{"compound": "Co8SbO4(PO4)3F4", "space_group": "P1", "method": "r2SCAN+U", "remark": "the magnetic order is undecided", "magnetic moment [Bohr magnetons per atom]": 0.00}
{"compound": "BaSn3O4", "space_group": "P-62c", "method": "DFT-r2SCAN", "heat of formation [eV per atom]": -1.86}
{"compound": "TiS(11-22) surface", "space_group": "P-6m2", "method": "DFT-r2SCAN", "surface energy γ [J/m2]": 1.63}
{"compound": "LiAlTe2", "space_group": "I-42d", "system": "Vac_{Al}⁰ center", "method": "DFT-r2SCAN", "vacancy-induced change in total magnetic moment [μB]": 1}
{"compound": "LiNbO3-type LiTaO3", "method": "DFT-HSE06", "heat of formation [eV per atom]": -2.80, "measured": "formation enthalpy = -2.9418 eV/atom (hexagonal, 298 K)"}
{"compound": "ordered Ge0.75Si0.25O2", "space_group": "P3221", "system": "F_{i} center", "method": "the study of a defect (r2SCAN, against HSE06's band edges)", "defect formation energy E_f (EF at midgap, most favorable chemical potentials) [eV]": 2.07, "midgap interstitial formation energy E_form relative to the elemental phase [eV]": -0.47}
{"compound": "ZrNbGa(0001) surface", "space_group": "P63/mmc", "method": "r2SCAN+rVV10", "surface energy γ [J/m2]": 2.40}
{"compound": "Ti3ON(1 3 1) surface", "space_group": "C2/m", "method": "DFT-r2SCAN", "work function φ [eV]": 3.01}
{"compound": "ZrNbB2", "space_group": "Amm2", "method": "DFT-r2SCAN", "magnetic moment [Bohr magnetons per atom]": 0.00}
{"compound": "ordered PbTe0.5S0.5", "space_group": "R-3m", "method": "derived from a search for surface states (r2SCAN+rVV10)", "semilocal Eg(surface)/Eg(bulk) [%]": 100}
{"compound": "Sm3Au3Sb4", "space_group": "I-43d", "method": "r2SCAN+rVV10", "remark": "4f moments left out", "magnetic moment [Bohr magnetons per atom]": 0.00}
{"compound": "PdAsSe", "space_group": "P213", "method": "revTPSS", "heat of formation [eV per atom]": -0.32}
{"compound": "Zr3NbC4", "space_group": "C2/m", "method": "DFT-r2SCAN", "rigidity modulus [GPa]": 190, "Young's modulus of elasticity [GPa]": 455}
{"compound": "Ag3InAl2Te6", "space_group": "I-4", "method": "HSE06+D3", "heat of formation [eV per atom]": -0.36}
{"compound": "Ti2GeO6", "space_group": "Ibam", "method": "DFT-HSE06", "computed E_gap [eV]": 5.75}
{"compound": "Hf2AlC MAX phase(0001) surface", "method": "DFT-r2SCAN", "surface energy γ [J/m2]": 2.08}
{"compound": "MnCo3Ga4", "space_group": "P4/mmm", "method": "DFT-r2SCAN", "crystallographic density Dx [g/cm^3]": 8.68, "signed distance to the hull of all other phases (positive above) [meV/atom]": 53, "E_coh [eV per atom]": 3.76, "electronic DOS g(EF) [per eV per atom]": 0.29}
{"compound": "Ca3NF3(1 1 0) surface", "space_group": "Pm-3m", "method": "r2SCAN+rVV10", "surface energy γ [J/m2]": 0.96}
{"compound": "Nb2OF8", "space_group": "P2/c", "method": "DFT-r2SCAN", "rigidity modulus [GPa]": 5, "Young's modulus of elasticity [GPa]": 14}
{"compound": "body-centered cubic La", "system": "non-spin-polarized", "method": "DFT-r2SCAN", "crystallographic density Dx [g/cm^3]": 6.02, "E_coh [eV per atom]": 3.81, "electronic DOS g(EF) [per eV per atom]": 3.514, "measured": "La (P63/mmc): cohesive energy = 4.49 eV per atom (0 K); La (γ, Im-3m): density = 5.97 g/cm³ (higher allotrope, not at 20 C)"}
{"compound": "Ba7NiW8O32", "space_group": "P1", "method": "B3LYP", "computed E_gap [eV]": 4.30}
{"compound": "hexagonal close-packed Y", "method": "DFT-r2SCAN", "rigidity modulus [GPa]": 28, "Young's modulus of elasticity [GPa]": 69, "measured": "shear modulus = 26.73 GPa, Young's modulus = 65 GPa"}
{"compound": "Mg4Hg3CdSi8P16", "space_group": "I-4", "method": "r2SCANh", "heat of formation [eV per atom]": -0.36}
{"compound": "Zn18NiW17N36(0001) surface", "space_group": "P3m1", "system": "non-spin-polarized", "method": "DFT-r2SCAN", "remark": "may be polar", "surface energy γ [J/m2]": 1.64}
{"compound": "beta-TeO2", "space_group": "Pbca", "method": "HSE06+D3", "heat of formation [eV per atom]": -0.99, "measured": "formation enthalpy = -77.1 kcal/mol (tellurite)"}
{"compound": "Na3LiTeO5(1 1 0) surface", "space_group": "P-1", "system": "atoms: as cut", "method": "band alignment in G0W0 (on r2SCAN's bands)", "G₀W₀ ionisation potential (IP) [eV]": 7.33, "E_vac − E_CBM (G_0W_0) [eV]": 1.69}
{"compound": "rock-salt ScC", "method": "DFT-r2SCAN", "crystallographic density Dx [g/cm^3]": 3.70, "E_coh [eV per atom]": 6.07, "electronic DOS g(EF) [per eV per atom]": 0.676, "measured": "density = 3.59 g/cm³"}
{"compound": "PdAu2Se", "space_group": "Cmcm", "method": "RPBE", "remark": "on (001)", "double-layer capacitance (RPBE) [μF/cm²]": 12.9, "potential of zero charge (RPBE) [V]": 0.25}
{"compound": "DyCuIn", "space_group": "P-62m", "method": "DFT-r2SCAN", "heat of formation [eV per atom]": -0.51}
{"compound": "KAu3Sn3(1 0 0) surface", "space_group": "Pmmn", "method": "DFT-r2SCAN", "work function φ [eV]": 3.88}
{"compound": "Ca2PtN2(1 0 0) surface", "space_group": "Immm", "method": "DFT-r2SCAN", "surface energy γ [J/m2]": 1.08}
{"compound": "Hf8C5", "space_group": "R-3m", "method": "DFT-r2SCAN", "crystallographic density Dx [g/cm^3]": 12.48, "signed distance to the hull of all other phases (positive above) [meV/atom]": 26, "E_coh [eV per atom]": 7.76, "electronic DOS g(EF) [per eV per atom]": 0.30}